Calculated properties

Task: estimate the r2SCAN result for the Sc-Hf-Zn compound ScHf2Zn9 (R-3m).
Answer: site-resolved magnetic moment (Sc) 0.17 μ_B and site-resolved magnetic moment (Hf) 0.41 μ_B

Q: What does r2SCAN give for the vanadium ruthenium silicide V2RuSi (Ama2)?
A: The bulk modulus B is 246 GPa.

Task: estimate the r2SCAN result for Sr2RhPt3In4 (P-4m2).
Answer: DOS(E_F) (with SOC) 0.41 per eV per atom

Q: What does r2SCAN give for SrCu2GaAl2 (Cmcm)?
A: The 400–700 nm absorption cross section per volume of a sphere in water in the small-particle limit is 11 μm²/μm³ and the 700–1350 nm absorption cross section per volume of a sphere in water in the small-particle limit is 3.5 μm²/μm³.